* α-quartz SiO2 (space group P3221), Sc on Si's site, net spin 1 μB at charge 0 and 0 μB at charge -1: HISS (remark: the carrier changes its orbital on the way; such barriers missed their lab check, and real ones can be far lower) ΔE_b for h⁺ capture (Marcus), initial charge state -1 0.05 eV
* clean Mo(110), reacted CO2 (split into O (on Mo) and CO (on Mo)), θ = 0.89 nm⁻²: r2SCAN on r2SCAN+rVV10 geometries (remark: other products may be lower) work function with the adsorbate present 4.84 eV
* gaseous C2F2, name: difluoroacetylene: r2SCAN-D4//ωB97X-D3(BJ) (remark: not checked against measurements) first VDE of the corresponding monoanion 2.11 eV
* a-HfO₂ with an OH site density of 6.7 sites/nm², inhibitor layer of pyridine (bound by pyridine → pyridine*), surface cell area 1.19 nm²: optB88-vdW//r2SCAN+rVV10 (remark: r2SCAN+rVV10 missed its lab check on layers' densities and losses; one more molecule would fit; one patch of a glass that a learned potential made; this layer may not form) coverage-dependent reaction energy per added molecule (0.8 to 1.7 molecules per nm²) -0.91 eV, coverage-dependent reaction energy per added molecule (1.7 to 2.5 molecules per nm²) -0.71 eV
* reaction Ir(hfac)* + O* → Ir* + CF3C(O)2CHC(CF3)O* on Ir(111), hfac: hexafluoroacetylacetonate: rev-vdW-DF2 (remark: the saddle is only one stage's, and another may be higher; DFT didn't follow the whole path) d_TS(Ir-O), breaking bond 3.02 Å, TS C···O distance (bond formation) 1.41 Å, rigid-slab imaginary frequency at the first-order saddle point, given as a positive number 53 cm⁻¹, q_Bader(ads) at the TS -1.48 e, zero-point energy correction to the forward activation energy -0.06 eV
* amorphous InGaZnO4 of low density (5.53 g/cm³), O atom (bonded to 2 In and 1 Zn; 3.03 Å from the defect) at interstitial H (charge -1; as a hydroxyl; nearest metals Ga at 2.4 Å, Zn at 2.5 Å, In at 3.1 Å, Ga at 3.4 Å and Zn at 3.6 Å): HSE06 on r2SCAN geometries (remark: such values missed their lab check; a learned potential made the glass; metals trap two of the electrons, and in HSE06 such forms are almost never as stable as charge +1; includes a lasting rearrangement of the glass) C_Q (e²qQ/h) of ¹⁷O 4.25 MHz
* clean Si0.75Ge0.25(001)-2×1, band of the antisymmetric Si-H stretch of SiH3 bonded to Si (one mode per cell) at the reacting site after the step SiH4(g) → SiH3* + H* (at the two atoms of one dimer (bare Si and bare Si)), 2.4 nm² surface cell: GGA-PBEsol (remark: the product may have lower forms) vibrational frequency in the harmonic approximation 2150 cm⁻¹
* the aqueous equilibrium [Ga(C2HO4)(H2O)5]²⁺ ⇌ [Ga(C2O4)(H2O)4]⁺ + H2O + H⁺, ligand, in any protonation state: oxalate: PBE0-D3(BJ)/SMD//B3LYP-D4 with 12 explicit outer waters (remark: the same calculation in ωB97M-V/SMD missed its lab check; the method's mean absolute error on like measurements is 2.2 log units) pKa value at 25 °C -5.8
* periodic (110) heterostructure of alternating SrTiO₃ and SrZrO₃ perovskite layers, alternating 1 and 1 cation planes, zero stress, space group P21: DD-PBE0 on r2SCAN+rVV10 geometries (remark: not checked against measurements) calculated bandgap energy 4.65 eV
* rutile-type TiO₂, C2/m film, (111) orientation, in-plane lattice interpolated 50% from unstrained toward IrO₂: DD-PBE0 on r2SCAN+rVV10 geometries (remark: not checked against measurements; its symmetry isn't settled) calculated bandgap energy 3.03 eV
* clean Co(0001), surface Co atom (bonded to 9 Co, and to Mo of the adsorbate; 0.2 Å below the adsorbate-free surface's top heavy atom) beside the adsorbed product of the step MoCl4* → MoCl3* + Cl* (earlier: MoCl5 dissociates at its bond to Cl), θ = 1.19 nm⁻²: RPBE ΔSCF on r2SCAN+rVV10 geometries (remark: its lab check passed, but had no case like this; its calibration, in a metal, may not carry over; the product may have lower forms; about the mean of a spin-split line) Co 2p3/2 binding energy (referenced to the Fermi level, calibrated to one measured line) 778.58 eV
* yttrium gold silicide YAu₂Si₂ (space group I4/mmm): RPBE (remark: not checked against measurements) λ_e-ph 0.403, transport electron-phonon coupling constant λ_tr along a 0.420, λ_tr along the c axis 0.389, logarithmically averaged phonon energy ħω_log 11.4 meV
* clean W(110), reaction C4H7O* → C3H7* + CO* at a full inhibitor layer of butanoic acid (bound by nPrCOOH → C4H7O* + O* + ½ H2; 4.0 per nm²), surface cell area 1.48 nm²: transition-state theory on optB88-vdW//r2SCAN+rVV10 (remark: r2SCAN+rVV10 missed its lab check on layers' densities and losses; the products may lie far above their lowest places) lg(k_rev/s⁻¹), T = 250 °C 12.3
* wurtzite beryllium oxide, Hᵢ, charge state +1: r²SCAN shortest H–O interatomic distance 0.96 Å, shortest H–Be interatomic distance 1.78 Å, H–Be distance (2nd to 4th nearest Be atoms) 2.13 Å, H–O distance (2nd to 4th nearest O atoms) 2.15 Å
* α-germanium telluride, Rh(Ge): r2SCAN+rVV10 (remark: this charge state isn't settled) Bader charge on Rh for defect charge state q = 0 -0.01 e, Bader charge on Rh for defect charge state q = -3 -0.47 e
* Cu adatom on pseudomorphic 2 ML Pt/Ru(0001): transition-state theory on r2SCAN+rVV10 (remark: not checked against measurements; the added element's arrangement is assumed) per-path rate constant for hopping in the lowest-barrier direction at 25 °C 4e+09 s⁻¹, per-path rate constant for hopping in the lowest-barrier direction at 100 °C 1.5e+10 s⁻¹, per-path rate constant for hopping in the lowest-barrier direction at 250 °C 6.3e+10 s⁻¹
* Y–O bond cleavage in Y(OH)F(H₂O)-OY(OH)₂(H₂O) (a cluster model of Y₂O₃) by HF₂⁻ in aqueous solution, 3 additional explicit water molecules, 1 M etchant, pathway in which the metal first binds the incoming group: LC-ωPBE-D3(BJ)/SMD//B3LYP-D4 (remark: this method missed its lab check; no saddle was found, so a constrained structure stands in for it; includes the metal's uptake of water; the metal may hold too few waters; forms with a further bridge, which can be much lower, were left out) Gibbs free energy change from the isolated reactants to transition state 3 (yttrium–oxygen bond scission) at 25 °C -81.2 kJ/mol
* reaction Ru(acac)2(CO)2(g) + 4 [AlH(CH3)2]2(g) → RuAl6(s) + 2 Al(acac)(CH3)2(g) + 2 CO(g) + 4 H2(g) + 12 CH3(g), acac: acetylacetonate: r2SCAN+rVV10//rev-vdW-DF2 (remark: this method missed its lab check, putting depositions too far uphill) electronic reaction energy ΔE_r 17.78 eV, free energy change of the reaction at 200 °C, 1 bar of each gas 6.71 eV, free energy change of the reaction at 300 °C, 1 bar of each gas 4.70 eV, free energy change of the reaction at 400 °C, 1 bar of each gas 2.71 eV
* tin–iodine neutral-atom pair in isolation, collision treated classically, repulsive wall only, lowest state found, as a function of relative translational energy: scalar-relativistic ωB97M-V (remark: not checked against measurements) diffusion cross section at 100 eV 5.83 Å², diffusion cross section at 300 eV 3.73 Å², diffusion cross section at 1000 eV 2.12 Å², diffusion cross section at 3000 eV 1.13 Å²
* breaking of the silicon–silicon bond in SiH₃-SiH₃ (a molecular model of silicon) by the H₂F₃⁻ ion in water, with 3 extra explicit water molecules and 1 M etchant, via an associative route other than the lowest route identified: ωB97M-V/SMD//B3LYP-D4 (remark: this method missed its lab check) maximum Gibbs energy rise from the reactants or any minimum to a later transition state at 25 °C 98.0 kJ/mol
* gaseous Nb(vinyl)Cl4⁺, doublet, rearranged, cation of: tetrachloro(vinyl)niobium: ωB97X-D3(BJ) shortest Nb–C interatomic distance 2.339 Å, shortest Nb–Cl interatomic distance 2.220 Å
* reaction Al(CH3CH(CH2)CH3)3Cl* + NiCl* → Al(CH3CH(CH2)CH3)2Cl* + Ni(CH3CH(CH2)CH3)Cl* on Al/Ni-terminated NiAl(110): RPBE//rev-vdW-DF2 (remark: this method puts whole depositions too far uphill) reaction energy relative to isolated adsorbed species, without coadsorbate interactions -0.95 eV
* a-Al₂O₃ with an OH site density of 7.2 sites/nm², reaction WF6 → WF5* + F* at a full inhibitor layer of acetic acid (bound by AcOH + OH* → C2H3O2* + H2O; 5.4 per nm²), surface cell area 1.11 nm²: ωB97M-V//r2SCAN+rVV10 (remark: not checked against measurements; from a constrained structure, not a true saddle; one patch of a glass that a learned potential made; the reference layer relaxed to a lower form; the slab has a lower form) TS energy relative to separated reactants 1.43 eV, energy barrier with respect to the adsorbed state 1.93 eV, transition-state destabilization by the inhibitor (positive if raised), inhibited minus uninhibited surface at their respective best sites 2.98 eV
* antipolar orthorhombic Pbca ZrO₂ with a cobalt cation fraction of 6.25% and a compensating oxygen-vacancy concentration of 3.12% of O sites, stress-free, Zr₃₀Co₂O₆₂ SQS supercell, one configuration: r²SCAN (remark: not checked against measurements) shortest pseudocubic lattice parameter 5.036 Å, intermediate pseudo-cubic cell parameter 5.116 Å, longest pseudocubic lattice parameter 5.255 Å